hexagonal BaCaNH [No. 186] was studied in DFT-PBEsol, where its hole mass (harmonic mean over directions) equals 1.787 m_e. monoclinic PbGe4O9 [No. 5] (uniaxially strained by +3.6% along [100]) was studied in evGW0@PBEsol, where its calculated smallest direct gap equals 5.491 eV.